First-principles data

Compound, Space group, Theory, Energy of mixing from TiO2 and ZrO2 in the I41/amd structure [meV/atom]
tetragonal ordered Zr0.5Ti0.5O2, "I-4m2, No. 119", MACE-MPA-0 (machine-learned potential), 32.92